At the r²SCAN level, the (101) surface of Ni2 Si3 Ti1 [I4/mmm] (film thickness 7.3 Å) shows an avg. NN distance r<sub>NN</sub> of 2.285 Å, an extent of the slab's atomic coordinates along the surface normal of 6.202 Å and a shortest interatomic contact of 2.186 Å.
According to PBEsol, a thin (10-10)-oriented layer of Al3 Co2 Hf3 Rh1 (thickness ≈ 12 Å, indices referred to the ordered cell, Zr substituted for the outermost Hf) has an avg. NN distance r<sub>NN</sub> of 2.514 Å, a vertical height h between the lowest and highest atoms of 10.53 Å and a distance from a substituent to the closest unsubstituted atom of the slab of 2.470 Å.
According to HSE06, the (11-20) surface of Ge5S2Se2Te [R3m] (7.8 Å film) has an avg. NN distance r<sub>NN</sub> of 2.506 Å, an extent of the slab's atomic coordinates along the surface normal of 6.388 Å and a shortest interatomic contact of 2.325 Å.
According to r²SCAN, the (010) surface of Ba1 In1 Pd1 [C2/m] (film thickness 7.1 Å) has an avg. NN distance r<sub>NN</sub> of 2.815 Å, an extent of the slab's atomic coordinates along the surface normal of 5.026 Å and a shortest interatomic contact of 2.642 Å.
According to r²SCAN, the (100) surface of Cd1 Hg2 Te3 [I-4m2] (film thickness 6.9 Å) has an avg. NN distance r<sub>NN</sub> of 2.795 Å, an extent of the slab's atomic coordinates along the surface normal of 5.069 Å and a shortest interatomic contact of 2.783 Å.
According to PBEsol, an atomically thin sheet of S4 Se4 Ti3 Zr1 has an avg. NN distance r<sub>NN</sub> of 2.462 Å, a vertical height h between the lowest and highest atoms of 3.015 Å, a lattice parameter along the a axis of 6.957 Å, a Ti–neighbour distance averaged over the 6 closest atoms of 2.481 Å and a Zr–neighbour distance averaged over the 6 closest atoms of 2.580 Å.
At the r²SCAN level, the (10-10) surface of Hf3Zr3AuSb2 [P-62m] (20.0 Å film) shows an avg. NN distance r<sub>NN</sub> of 2.860 Å, an extent of the slab's atomic coordinates along the surface normal of 18.29 Å and a shortest interatomic contact of 2.680 Å.
According to HSE06, the (001) surface of Mg1 O6 Si2 Sn1 [C2/c] (film thickness 10.3 Å) has an avg. NN distance r<sub>NN</sub> of 1.686 Å, an extent of the slab's atomic coordinates along the surface normal of 9.740 Å and a shortest interatomic contact of 1.585 Å.